DFT results

At the r2SCAN+rVV10 level, an individual Pd atom on the (111) surface of Au shows a distance to the nearest Au atom (at its lowest site) of 2.62 Å, a height above the clean surface's outermost atom (at its lowest site) of 1.87 Å, a Bader charge (at its lowest site) of 0.07 e, a magnitude of its Hirshfeld spin moment (at its lowest site) of 0.00 μB and an energy in the hcp hollow less that in the fcc hollow of 0.089 eV.